We ran r²SCAN on orthorhombic strontium fluoroiodide (Pnma, No. 62) and found that its volume is 28.2 Å³/atom.

When tetragonal ScTiTaO6 (P4_2nm, No. 102) is calculated with r²SCAN (remark: with a line 94% as strong at 230 cm⁻¹), the strongest infrared line is 184 cm⁻¹.

We ran r²SCAN on Sc2CrO6 (C222) and found that its net magnetic moment is 0.00 μB/atom.

We ran r2SCAN with spin-orbit coupling on monoclinic Ag3TeI (Pc, No. 7) and found that its share of the conduction edge's spins on one axis in r2SCAN is 65 %, its spin splitting at the conduction edge in r2SCAN is 25 meV, its spin splitting at the valence edge in r2SCAN is 51 meV, its Rashba coefficient of the conduction edge in r2SCAN is 0.40 eV Å and its valley splitting of the valence edge in r2SCAN is 0.000 meV.

We ran r²SCAN on trigonal NaNb2CS2 (P-3m1, No. 164) and found that its calculated band gap is 0.00 eV.

When orthorhombic BaIrIn2 (Cmcm, No. 63) is calculated with PBEsol with the coupling to phonons, the Sommerfeld coefficient γ is 5.93 mJ/(mol K²).

When hexagonal KSnN (P6_3mc, No. 186) is calculated with optB86b-vdW, the net magnetic moment is 0.00 μB/atom.

When monoclinic Ba2TaN3 (C2/c, No. 15) is calculated with r2SCAN+rVV10, the density is 6.91 g/cm³, the energy above competing phases is -259 meV/atom and the cohesive energy is 5.90 eV/atom.

When trigonal zirconium tungsten molybdate (P3m1, No. 156) is calculated with r2SCAN+D4, the net magnetic moment is 0.00 μB/atom.

We ran r2SCAN+rVV10 on Ge3SbTe4I (P3m1) and found that its formation energy is -0.09 eV/atom.

When sulvanite Cu3VS4 (P-43m, No. 215) is calculated with r2SCAN+rVV10, the density is 4.04 g/cm³, the energy above competing phases is -98 meV/atom and the cohesive energy is 4.40 eV/atom. Measurements on it find a density of 4 g/cm³ (sulvanite).

When rhombohedral Ac2GeI2 (R-3m, No. 166) is calculated with r2SCAN+D4, the volume is 41.2 Å³/atom.

When tetragonal NdNi4As3 (P4/mmm, No. 123) is calculated with r²SCAN (remark: 4f moments left out), the net magnetic moment is 0.00 μB/atom.

We ran r2SCAN+D4, from the optical spectrum on HfSbTe (Immm) (wavelength: 633, thickness: 10) and found that its plasma energy of the free electrons is 1.58 eV.

We ran rev-vdW-DF2 on CrB-type ThRu and found that its density is 12.48 g/cm³ and its states at Fermi level is 0.61 per eV per atom.

We ran r²SCAN on hexagonal Ba2PtH2S (P-6m2, No. 187) and found that its density is 5.76 g/cm³, its energy above competing phases is 71 meV/atom and its cohesive energy is 4.11 eV/atom.